DFT results

Crystal; Case; Method; Remark; Adsorption energy (negative values indicate binding) [eV]; Change in E_ads with respect to the pristine surface (positive = less strongly bound) [eV]
CH3NCNCH3 adsorbed on the Si-terminated CoSi2(111) surface precovered with 16.1 Si atoms/nm²; in-plane cell area 1.12 nm²; rev-vdW-DF2; this method missed its lab check on clean surfaces; -1.63; 0.81